{"compound": "substitutional Sn on Ti sites at the (131) twin boundary in C54 TiSi₂", "system": "2.74 solute atoms per nm², with a the shortest axis and c the longest", "method": "r²SCAN", "remark": "the solute changed the boundary's structure", "shortest Sn-Si distance [Å]": 2.61, "shortest Sn-Ti distance [Å]": 2.96, "Bader charge of the Sn solute [e]": 0.12, "expansion normal to the boundary, relative to the clean one [Å]": 0.20}